[r2SCAN] monoclinic InTaO4 (indium tantalum oxide) [C2]: formation energy from the elements = -2.62 eV/atom
[r2SCAN] Sr4Bi2O [I4mm]: formation energy from the elements = -1.72 eV/atom